First-principles data

When Au₃InSr₄ in Pmm2, no. 25 is calculated with r2SCAN, the interband part of Im ε(ω) at a photon energy of 0.5 eV is 71, the interband part of Im ε(ω) at a photon energy of 0.75 eV is 44, the interband part of Im ε(ω) at a photon energy of 1 eV is 29, the interband part of Im ε(ω) at a photon energy of 1.25 eV is 18, the interband part of Im ε(ω) at a photon energy of 1.5 eV is 13 and the interband part of Im ε(ω) at a photon energy of 2 eV is 7.3.

When Ti3Mn2Ag in P4/mmm is calculated with r2SCAN, the interband part of Im ε(ω) at a photon energy of 0.5 eV is 55, the interband part of Im ε(ω) at a photon energy of 0.75 eV is 37, the interband part of Im ε(ω) at a photon energy of 1 eV is 31, the interband part of Im ε(ω) at a photon energy of 1.25 eV is 33, the interband part of Im ε(ω) at a photon energy of 1.5 eV is 30 and the interband part of Im ε(ω) at a photon energy of 2 eV is 29.

When Cu₃Zn₂Zr in P6₃/mmc, no. 194 is calculated with r2SCAN, the interband part of Im ε(ω) at a photon energy of 0.5 eV is 70, the interband part of Im ε(ω) at a photon energy of 0.75 eV is 40, the interband part of Im ε(ω) at a photon energy of 1 eV is 40, the interband part of Im ε(ω) at a photon energy of 1.25 eV is 40, the interband part of Im ε(ω) at a photon energy of 1.5 eV is 32 and the interband part of Im ε(ω) at a photon energy of 2 eV is 16.

When GdH2 in Fm-3m is calculated with r2SCAN, the interband part of Im ε(ω) at a photon energy of 3 eV is 4.6 and the interband part of Im ε(ω) at a photon energy of 5 eV is 4.2.

We ran r2SCAN on CoZn in Pmma and found that its interband part of Im ε(ω) at a photon energy of 0.5 eV is 64, its interband part of Im ε(ω) at a photon energy of 0.75 eV is 56, its interband part of Im ε(ω) at a photon energy of 1 eV is 50, its interband part of Im ε(ω) at a photon energy of 1.25 eV is 45, its interband part of Im ε(ω) at a photon energy of 1.5 eV is 33 and its interband part of Im ε(ω) at a photon energy of 2 eV is 20.

We ran r²SCAN+rVV10 on Au₂PdSb₆ in P3̄1m, no. 162 and found that its interband part of Im ε(ω) at a photon energy of 0.5 eV is 108, its interband part of Im ε(ω) at a photon energy of 0.75 eV is 71, its interband part of Im ε(ω) at a photon energy of 1 eV is 54, its interband part of Im ε(ω) at a photon energy of 1.25 eV is 45, its interband part of Im ε(ω) at a photon energy of 1.5 eV is 33 and its interband part of Im ε(ω) at a photon energy of 2 eV is 30.

We ran r2SCAN on Au₂CuZn in P4/mmm, no. 123 and found that its interband part of Im ε(ω) at a photon energy of 0.5 eV is 83, its interband part of Im ε(ω) at a photon energy of 0.75 eV is 25, its interband part of Im ε(ω) at a photon energy of 1 eV is 12, its interband part of Im ε(ω) at a photon energy of 1.25 eV is 6.3, its interband part of Im ε(ω) at a photon energy of 1.5 eV is 4.6 and its interband part of Im ε(ω) at a photon energy of 2 eV is 4.1.

We ran r2SCAN on Zr3AuN in Cmcm and found that its interband part of Im ε(ω) at a photon energy of 3 eV is 10 and its interband part of Im ε(ω) at a photon energy of 5 eV is 9.2.

When C₂HfZr₂ in Immm, no. 71 is calculated with r2SCAN, the interband part of Im ε(ω) at a photon energy of 3 eV is 10 and the interband part of Im ε(ω) at a photon energy of 5 eV is 8.7.

When B₂C₂Nd in P4/mbm, no. 127 is calculated with r2SCAN, the interband part of Im ε(ω) at a photon energy of 0.5 eV is 14, the interband part of Im ε(ω) at a photon energy of 0.75 eV is 12, the interband part of Im ε(ω) at a photon energy of 1 eV is 4.3, the interband part of Im ε(ω) at a photon energy of 1.25 eV is 2.2, the interband part of Im ε(ω) at a photon energy of 1.5 eV is 1.8 and the interband part of Im ε(ω) at a photon energy of 2 eV is 5.1.

When Al₂LaNi₃ in P6/mmm, no. 191 is calculated with r2SCAN, the interband part of Im ε(ω) at a photon energy of 3 eV is 13 and the interband part of Im ε(ω) at a photon energy of 5 eV is 10.

We ran r2SCAN on Bi₂Li₃Pr in P3̄m1, no. 164 and found that its interband part of Im ε(ω) at a photon energy of 0.5 eV is 0.25, its interband part of Im ε(ω) at a photon energy of 0.75 eV is 0.11, its interband part of Im ε(ω) at a photon energy of 1 eV is 5.5, its interband part of Im ε(ω) at a photon energy of 1.25 eV is 10, its interband part of Im ε(ω) at a photon energy of 1.5 eV is 17 and its interband part of Im ε(ω) at a photon energy of 2 eV is 14.

When Ag₂Br₂F in Pnma, no. 62 is calculated with r2SCAN, the interband part of Im ε(ω) at a photon energy of 3 eV is 0.41 and the interband part of Im ε(ω) at a photon energy of 5 eV is 2.0.

When Ir₂SrTi₂ in I4/mmm, no. 139 is calculated with r2SCAN, the interband part of Im ε(ω) at a photon energy of 3 eV is 11 and the interband part of Im ε(ω) at a photon energy of 5 eV is 14.

We ran r2SCAN on Cu₄Ga₂MgZn in P4/mmm, no. 123 and found that its interband part of Im ε(ω) at a photon energy of 0.5 eV is 36, its interband part of Im ε(ω) at a photon energy of 0.75 eV is 13, its interband part of Im ε(ω) at a photon energy of 1 eV is 3.8, its interband part of Im ε(ω) at a photon energy of 1.25 eV is 2.6, its interband part of Im ε(ω) at a photon energy of 1.5 eV is 7.3 and its interband part of Im ε(ω) at a photon energy of 2 eV is 26.

We ran r2SCAN on Ag₂Sn₂Sr in I4/mmm, no. 139 and found that its interband part of Im ε(ω) at a photon energy of 0.5 eV is 29, its interband part of Im ε(ω) at a photon energy of 0.75 eV is 38, its interband part of Im ε(ω) at a photon energy of 1 eV is 29, its interband part of Im ε(ω) at a photon energy of 1.25 eV is 16, its interband part of Im ε(ω) at a photon energy of 1.5 eV is 14 and its interband part of Im ε(ω) at a photon energy of 2 eV is 5.2.

We ran r2SCAN on AlBaPd₂ in P6₃/mmc, no. 194 and found that its interband part of Im ε(ω) at a photon energy of 0.5 eV is 93, its interband part of Im ε(ω) at a photon energy of 0.75 eV is 35, its interband part of Im ε(ω) at a photon energy of 1 eV is 19, its interband part of Im ε(ω) at a photon energy of 1.25 eV is 12, its interband part of Im ε(ω) at a photon energy of 1.5 eV is 8.9 and its interband part of Im ε(ω) at a photon energy of 2 eV is 6.9.

When Ag₆Pt in R3̄m, no. 166 is calculated with r2SCAN, the interband part of Im ε(ω) at a photon energy of 3 eV is 5.2 and the interband part of Im ε(ω) at a photon energy of 5 eV is 3.5.

When Ag₄CaY₃ in P4/mmm, no. 123 is calculated with r2SCAN, the interband part of Im ε(ω) at a photon energy of 3 eV is 5.3 and the interband part of Im ε(ω) at a photon energy of 5 eV is 4.4.

When BFe₄Zr in P6/mmm, no. 191 is calculated with r2SCAN, the interband part of Im ε(ω) at a photon energy of 0.5 eV is 70, the interband part of Im ε(ω) at a photon energy of 0.75 eV is 60, the interband part of Im ε(ω) at a photon energy of 1 eV is 43, the interband part of Im ε(ω) at a photon energy of 1.25 eV is 37, the interband part of Im ε(ω) at a photon energy of 1.5 eV is 30 and the interband part of Im ε(ω) at a photon energy of 2 eV is 25.

When Ga₁₀La₂Rh in I4/mmm, no. 139 is calculated with r2SCAN, the interband part of Im ε(ω) at a photon energy of 0.5 eV is 99, the interband part of Im ε(ω) at a photon energy of 0.75 eV is 63, the interband part of Im ε(ω) at a photon energy of 1 eV is 34, the interband part of Im ε(ω) at a photon energy of 1.25 eV is 30, the interband part of Im ε(ω) at a photon energy of 1.5 eV is 31 and the interband part of Im ε(ω) at a photon energy of 2 eV is 29.

We ran r2SCAN on GaSr₃Zn₂ in P4/mmm, no. 123 and found that its interband part of Im ε(ω) at a photon energy of 0.5 eV is 77, its interband part of Im ε(ω) at a photon energy of 0.75 eV is 41, its interband part of Im ε(ω) at a photon energy of 1 eV is 24, its interband part of Im ε(ω) at a photon energy of 1.25 eV is 14, its interband part of Im ε(ω) at a photon energy of 1.5 eV is 12 and its interband part of Im ε(ω) at a photon energy of 2 eV is 11.

We ran r2SCAN on Mg₂SrZn₂ in C2/m, no. 12 and found that its interband part of Im ε(ω) at a photon energy of 3 eV is 6.9 and its interband part of Im ε(ω) at a photon energy of 5 eV is 2.8.

When Ni2B in Fddd is calculated with r2SCAN, the interband part of Im ε(ω) at a photon energy of 0.5 eV is 69, the interband part of Im ε(ω) at a photon energy of 0.75 eV is 48, the interband part of Im ε(ω) at a photon energy of 1 eV is 40, the interband part of Im ε(ω) at a photon energy of 1.25 eV is 34, the interband part of Im ε(ω) at a photon energy of 1.5 eV is 27 and the interband part of Im ε(ω) at a photon energy of 2 eV is 20.

When Ge₄Ir₂Y₃ in C2/m, no. 12 is calculated with r2SCAN, the interband part of Im ε(ω) at a photon energy of 3 eV is 15 and the interband part of Im ε(ω) at a photon energy of 5 eV is 9.2.

When Ho₂Zn₁₇ in R3̄m, no. 166 is calculated with r2SCAN, the interband part of Im ε(ω) at a photon energy of 0.5 eV is 93, the interband part of Im ε(ω) at a photon energy of 0.75 eV is 67, the interband part of Im ε(ω) at a photon energy of 1 eV is 43, the interband part of Im ε(ω) at a photon energy of 1.25 eV is 30, the interband part of Im ε(ω) at a photon energy of 1.5 eV is 28 and the interband part of Im ε(ω) at a photon energy of 2 eV is 27.

We ran r²SCAN+U on FeMgO₆Sr₂ in Fm3̄m, no. 225 and found that its interband part of Im ε(ω) at a photon energy of 3 eV is 5.9 and its interband part of Im ε(ω) at a photon energy of 5 eV is 3.2.

We ran r2SCAN on LaMnPdSi₂ in I4̄m2, no. 119 and found that its interband part of Im ε(ω) at a photon energy of 3 eV is 12 and its interband part of Im ε(ω) at a photon energy of 5 eV is 8.6.

When IrRhSnZr in I4̄m2, no. 119 is calculated with r2SCAN, the interband part of Im ε(ω) at a photon energy of 0.5 eV is 43, the interband part of Im ε(ω) at a photon energy of 0.75 eV is 24, the interband part of Im ε(ω) at a photon energy of 1 eV is 24, the interband part of Im ε(ω) at a photon energy of 1.25 eV is 27, the interband part of Im ε(ω) at a photon energy of 1.5 eV is 25 and the interband part of Im ε(ω) at a photon energy of 2 eV is 21.

We ran r2SCAN on AgMnY₂ in P4/mmm, no. 123 and found that its interband part of Im ε(ω) at a photon energy of 0.5 eV is 56, its interband part of Im ε(ω) at a photon energy of 0.75 eV is 38, its interband part of Im ε(ω) at a photon energy of 1 eV is 24, its interband part of Im ε(ω) at a photon energy of 1.25 eV is 18, its interband part of Im ε(ω) at a photon energy of 1.5 eV is 19 and its interband part of Im ε(ω) at a photon energy of 2 eV is 7.3.

When La₄N₂SSb₂ in C2/m, no. 12 is calculated with r²SCAN+rVV10, the interband part of Im ε(ω) at a photon energy of 3 eV is 10 and the interband part of Im ε(ω) at a photon energy of 5 eV is 7.7.

When PSSc in Pnma, no. 62 is calculated with r2SCAN, the interband part of Im ε(ω) at a photon energy of 0.5 eV is 0.61, the interband part of Im ε(ω) at a photon energy of 0.75 eV is 2.3, the interband part of Im ε(ω) at a photon energy of 1 eV is 3.2, the interband part of Im ε(ω) at a photon energy of 1.25 eV is 6.6, the interband part of Im ε(ω) at a photon energy of 1.5 eV is 8.3 and the interband part of Im ε(ω) at a photon energy of 2 eV is 8.0.